Computed values

GeSbS (C2/m) / r²SCAN+rVV10 / formation enthalpy -0.13 eV/atom
SnPb₂PdBa (I4mm) / r²SCAN / formation enthalpy -0.60 eV/atom
Ag₅Mg₁₂Ba₂ (R3̄m) / r²SCAN / formation enthalpy -0.13 eV/atom
Na2LiUO4 (I4/mmm) / r²SCAN+U / formation enthalpy -2.68 eV/atom
AuTmBaTe₃ (Cmcm) / r²SCAN+rVV10 / formation enthalpy -1.42 eV/atom
Cu₃Si (tricopper silicide) (Fm3̄m) / r²SCAN / formation enthalpy -0.01 eV/atom [lab value: Cu3Si (phase not stated): formation enthalpy = -13.6 kJ/mol]
VAuCs₂S₄ (Fddd) / r²SCAN+rVV10 / formation enthalpy -1.11 eV/atom
C₁₁H₁₅N₃O₆S (P2₁) / r²SCAN+rVV10 / formation enthalpy -0.38 eV/atom
Rh₄Ni₃ (Immm) / r²SCAN / formation enthalpy 0.04 eV/atom
Cu₂AgAsTe₄ (I4̄2m) / r²SCAN+rVV10 / formation enthalpy -0.02 eV/atom
FeI₂Cl₂ (Cmmm) / r²SCAN+U+rVV10 / formation enthalpy -0.59 eV/atom
Mn₂La₂O₃Se₂ (I4/mmm) / r²SCAN / formation enthalpy -2.54 eV/atom
OsErB₂ (Pnma) / r²SCAN / formation enthalpy -0.69 eV/atom
In₂NiBiS₆ (P2₁/m) / r²SCAN+rVV10 / formation enthalpy -0.50 eV/atom
La2Ir3GaAl4 (P-4m2) / r²SCAN / formation enthalpy -0.82 eV/atom
CuAgSe₃ (C2/c) / r²SCAN / formation enthalpy -0.02 eV/atom
MgCr2Pt9 (P4/mmm) / r²SCAN / formation enthalpy -0.44 eV/atom
K₄BrCl₃ (Cmmm) / r²SCAN+rVV10 / formation enthalpy -2.21 eV/atom
Cu₂Pd₆Mn (C2/m) / r²SCAN / formation enthalpy -0.20 eV/atom
Ga₈Rh₂Co₃ (Cmmm) / r²SCAN / formation enthalpy -0.31 eV/atom
KMg3(CO3)4 (R32) / r²SCAN / formation enthalpy -2.01 eV/atom
Cu₂Pd₆Si (P4₂/mnm) / r²SCAN / formation enthalpy -0.33 eV/atom
Zr₄CaO₉ (C2/m) / r²SCAN / formation enthalpy -3.59 eV/atom
Ru₂FeScC (P4/mmm) / r²SCAN / formation enthalpy -0.26 eV/atom